First-principles data

a-Ga2O3, O atom (bonded to 3 Ga; 3.29 Å from the defect) at interstitial H (charge -1; as a hydroxyl; nearest metals Ga at 2.5 Å, Ga at 2.5 Å, Ga at 2.8 Å, Ga at 2.9 Å and Ga at 3.1 Å); LAK on r2SCAN geometries (remark: such values missed their lab check; a learned potential made the glass; metals trap two of the electrons); electric quadrupole coupling constant C_Q of the O-17 nucleus 5.52 MHz